{"compound": "Hf7Bi", "space_group": "I4/mmm", "method": "r²SCAN", "D(E_F) [per eV per atom]": 0.92}